SnCdO2 (I4mm, no. 107) by PBE+D3(BJ) => E_f -1.21 eV atom⁻¹
PbSnNi3S2 (R-3m, no. 166) by DFT (LDA) => electronic density of states near the Fermi level (within about 0.2 eV) 0.522 states/eV per atom
ZrSiC2 (P3m1) by DFT-r2SCAN (remark: doubtful: it includes the strain energy of another functional's geometry) => E_f -0.16 eV atom⁻¹
Zr3C (R-3c, no. 167) by DFT-PBEsol => E_f -0.43 eV atom⁻¹
WTaO4 (Cmmm, no. 65), biaxial ε∥ = +2%, (001) plane by WC => electronic density of states near the Fermi level (within about 0.2 eV) 0.431 states/eV per atom
Ba2ZnMoO6 (Fm-3m), at 12 GPa by DFT-PBE => mean clamped-ion dielectric constant 5.358, direction-averaged n(0) 2.315, linear birefringence (e-ray index minus o-ray index) 0.000
anatase TiO2 (I4_1/amd, no. 141), biaxial ε∥ = +2%, (001) plane by DFT-r2SCAN => minimum optical phonon frequency ω_min at the Γ point (imaginary modes negative) 128.5 cm^-1
SnSi5 (P21/m) by r2SCAN+rVV10 => harmonic mean of the directional hole effective masses 0.241 m0